First-principles data

Nb₆TaHf (Amm2) / r²SCAN / volume-normalized absorption cross section of a small nanosphere in water (400–700 nm) 16 μm²/μm³ / volume-normalized absorption cross section of a small nanosphere in water (700–1350 nm) 3.4 μm²/μm³
hexagonal MgB₂ / r²SCAN / volume-normalized absorption cross section of a small nanosphere in water (400–700 nm) 38 μm²/μm³ / volume-normalized absorption cross section of a small nanosphere in water (700–1350 nm) 3.8 μm²/μm³
Sc3Pd4Al (I4/mmm) / r²SCAN / volume-normalized absorption cross section of a small nanosphere in water (400–700 nm) 30 μm²/μm³ / volume-normalized absorption cross section of a small nanosphere in water (700–1350 nm) 4.7 μm²/μm³
AuPtYLa (Amm2) / r²SCAN / volume-normalized absorption cross section of a small nanosphere in water (400–700 nm) 22 μm²/μm³ / volume-normalized absorption cross section of a small nanosphere in water (700–1350 nm) 7.3 μm²/μm³
CaSr₂Ge₂N₂ (P2₁/m) / r²SCAN / volume-normalized absorption cross section of a small nanosphere in water (400–700 nm) 9.7 μm²/μm³ / volume-normalized absorption cross section of a small nanosphere in water (700–1350 nm) 7.8 μm²/μm³
CuPt₈Ca₃ (R3m) / r²SCAN / volume-normalized absorption cross section of a small nanosphere in water (400–700 nm) 18 μm²/μm³ / volume-normalized absorption cross section of a small nanosphere in water (700–1350 nm) 4.6 μm²/μm³
Co₃LaSi₂ (P6/mmm) / r²SCAN / volume-normalized absorption cross section of a small nanosphere in water (400–700 nm) 19 μm²/μm³ / volume-normalized absorption cross section of a small nanosphere in water (700–1350 nm) 5.3 μm²/μm³
SnGa₃Ir₄Sr₂ (P-4m2) / r²SCAN / volume-normalized absorption cross section of a small nanosphere in water (400–700 nm) 19 μm²/μm³ / volume-normalized absorption cross section of a small nanosphere in water (700–1350 nm) 5.4 μm²/μm³
Zn₅Ir₃ (Cmmm) / r²SCAN / volume-normalized absorption cross section of a small nanosphere in water (400–700 nm) 17 μm²/μm³ / volume-normalized absorption cross section of a small nanosphere in water (700–1350 nm) 6.2 μm²/μm³
Mo₆W (I4/mmm) / r²SCAN / volume-normalized absorption cross section of a small nanosphere in water (400–700 nm) 8.9 μm²/μm³ / volume-normalized absorption cross section of a small nanosphere in water (700–1350 nm) 4.7 μm²/μm³
Th₂RbSe₆ (Immm) / r2SCAN+rVV10 / volume-normalized absorption cross section of a small nanosphere in water (400–700 nm) 14 μm²/μm³ / volume-normalized absorption cross section of a small nanosphere in water (700–1350 nm) 3.0 μm²/μm³
Zn₂NiCo (Cmmm) / r²SCAN / volume-normalized absorption cross section of a small nanosphere in water (400–700 nm) 18 μm²/μm³ / volume-normalized absorption cross section of a small nanosphere in water (700–1350 nm) 4.5 μm²/μm³